Computed values

Crystal  Space group  Case  Functional  Remark  Result
RuTiZrPb3O9  Amm2  +2.4% isotropic strain within the (100) plane  r²SCAN  -  longest Zr–neighbour distance in the first coordination sphere 2.287 Å; strain along the (100) plane normal -1.641 %
SbGaO2Se  P4mm  -1.5% isotropic strain within the (001) plane  GGA-PBEsol  -  photon energy at which the absorption coefficient reaches 10 μm⁻¹ 2.079 eV; reflectance R at λ = 589 nm 34.99 %; refractive index n (λ = 589 nm) 3.828; extinction coefficient at 589 nm 0.494; refractive index n (λ = 193 nm) 1.677; extinction coefficient at 193 nm 2.077
NiW2TiSi4  Pm  +1.2% uniaxial deformation along [010]  GGA-PBEsol  -  average volume per atom 13.5 Å³ per atom
BaLuCuS3  Cmcm  -  HSE  -  computed smallest direct gap 2.357 eV; median photon energy of the optical transitions 7.069 eV
MoHf2  C2/m  -  GGA-PBEsol  without LO-TO splitting  maximum zone-center phonon frequency (no LO-TO splitting) 195 1/cm
Pt7Co  Fm-3m  +1% isotropic strain within the (001) plane  r²SCAN  doubtful  near-Fermi-level density of states (DOS, window half-width ≈ 0.2 eV) 0.974 states/eV per atom
AuIn3Bi3  Fmm2  on the lattice of CuIn3Bi3  HSE  -  computed bandgap 0.00 eV
AlCuSTe  Pmm2  -  MACE-MPA-0 (machine-learned potential)  -  ΔE relative to the I212121 configuration -6.969 meV per atom